Simulation summary

Formula & System & Theory & Remark & Result \\
\hline
elementary step N2* → 2 N* on IrAl(110) with mixed Al/Ir termination & - & rev-vdW-DF2 & a much lower path may exist & N–N distance at the transition state (breaking bond) 2.02 Å; TS imaginary mode frequency with a frozen slab (absolute value) 290 cm⁻¹; Q_ads^TS (Bader, net) -2.11 e; ZPE difference between transition state and initial state -0.07 eV \\
bare TiN(100) & MoO2Cl2 adsorbed on a full inhibitor layer of 1,2,4-triazole (bound by triazole → C2H2N3* + ½ H2; 5.6 per nm²), less one molecule per cell,, 1.78 nm² cell & optB88-vdW//r²SCAN+rVV10 & not checked against measurements & adsorption energy of the intact molecule, negative when bound -1.63 eV \\
gas-phase dissociative electron attachment e⁻ + HCOOMe → CH2OCHO + H⁻ & parent molecule: methyl formate & PBE0-D3(BJ)//ωB97X-D3(BJ) & not checked against measurements & 0 K thermochemical limit for the reaction 3.46 eV \\
gas-phase reaction GeF4(SMe2) → GeF4 + Me2S & - & a collision-limit estimate on CCSD(T)//PBE0-D3(BJ) & not checked against measurements; at the collision or kT/h limit & upper limit of log10 k∞ (k∞ in s⁻¹) at 200 °C 13.0; upper limit of log10 k∞ (k∞ in s⁻¹) at 300 °C 13.1 \\